cubic intermetallic LuNi2Tl (Fm-3m) by DFT (r2SCAN) => net magnetization 0.0 Bohr magnetons per atom
tetragonal EuCaSi2N4 (I-4) by DFT (r2SCAN) => net magnetization 0.9 Bohr magnetons per atom
cubic Cs2NaCrF6 (cesium sodium chromium fluoride) (Fm-3m) by r2SCAN+U (remark: the magnetic order is undecided) => net magnetization 0.3 Bohr magnetons per atom
tetragonal K2CuGaP2 (potassium copper gallium phosphide) (P4_2/m) by hybrid DFT (HSE06) => net magnetization 0.0 Bohr magnetons per atom